First-principles data

RPBE//rev-vdW-DF2 run on dissociation of adsorbed MoO(CH2CHCH2) into adsorbed Mo(CH2CHCH2) and O on Mo(111) finished: forward barrier Ea,fwd, referenced to the adsorbed reactant = 0.50 eV
r2SCAN+rVV10//rev-vdW-DF2 run on the reaction N2* → 2 N* on Rh(211) precovered with 9.4 NH per nm², 1.07 nm² cell (remark: the same calculation in rev-vdW-DF2 missed its lab check on clean surfaces' barriers; the barrier may be too high, as the path starts above the reactants' lowest state; the layer rearranges into a higher form than its reference, and a lower one may exist; the slab's lower magnetic state isn't used) finished: forward barrier Ea,fwd, referenced to the adsorbed reactant = 2.78 eV, ETS − E(gas-phase reactant) = 2.42 eV, ΔETS relative to the clean surface (gas-phase reference for both) = 2.23 eV
optB88-vdW//rev-vdW-DF2 run on the reaction Ir(Me-amd)(CO)2* → Ir(Me-amd)(CO)* + CO* on Ir(111) precovered with 7.4 O per nm², 1.61 nm² cell, Me-amd: N,N'-dimethylacetamidinate (remark: the same calculation in rev-vdW-DF2 missed its lab check on clean surfaces' barriers; the barrier may be too high, as the path starts above the reactants' lowest state) finished: forward barrier Ea,fwd, referenced to the adsorbed reactant = 0.72 eV, ETS − E(gas-phase reactant) = -1.53 eV, ΔETS relative to the clean surface (gas-phase reference for both) = 1.68 eV